Computed values

[PBEsol ΔSCF on r2SCAN+rVV10 geometries] bare (001) surface of monoclinic HfO2, C atom (bonded to 2 H, O and C) of intact adsorbed EtOH, at a coverage of 0.95/nm² (remark: its lab check passed, but had no case like this; the surface is metastable, as it has a lower form; at best metastable, as a reacted form is lower): C 1s core-level binding energy (CLBE, from the surface's pre-adsorption vacuum level, aligned to one measured peak) = 292.51 eV
[r2SCAN ΔSCF on r2SCAN+rVV10 geometries] a-SiO2 functionalized with OH at 4.1 groups/nm², C atom (in a molecule with no bond to the surface; bonded to H, 2 C and Hf; one of 10 alike) of intact adsorbed HfCp2Me2, at a coverage of 0.69/nm² (remark: its lab check passed, but had no case like this; one small patch, and a learned potential made the glass; the surface is metastable, as it has a lower form): C 1s core-level binding energy (CLBE, from the surface's pre-adsorption vacuum level, aligned to one measured peak) = 289.79 eV
[PBEsol ΔSCF on r2SCAN+rVV10 geometries] clean Mo(110), C atom (bonded to O and W, and to 3 Mo of the surface; C-O 1.26 Å, C-W 2.23 Å, C-surface Mo 2.08 to 2.60 Å) of intact adsorbed W(CO)6, at a coverage of 0.89/nm² (remark: its lab check passed, but had no case like this; partly dissociated, with a bond stretched by over 18%): binding energy E_b of the carbon 1s level with respect to the Fermi energy after calibration to one experimental line = 285.12 eV
[r2SCAN ΔSCF on r2SCAN+rVV10 geometries] Ru(0001)-(2×2) with 0.25 ML of O in hcp sites, C atom (bonded to H and 2 C, and to Ru of the surface) of intact adsorbed MgCp2, at a coverage of 0.99/nm² (remark: its lab check passed, but had no case like this; partly dissociated, with a bond stretched by over 18%): binding energy E_b of the carbon 1s level with respect to the Fermi energy after calibration to one experimental line = 283.46 eV